{"compound": "WTaS₂Se₂", "space_group": "R3m", "system": "V_{S}× center (next to 3 W), relative to the pure elements, supercell of 24 atoms", "method": "r²SCAN+rVV10", "ΔE_f [eV]": 4.0}
{"compound": "AgLiSc₂Se₄", "space_group": "Ima2", "method": "HSE06", "calculated band-gap energy [eV]": 1.5}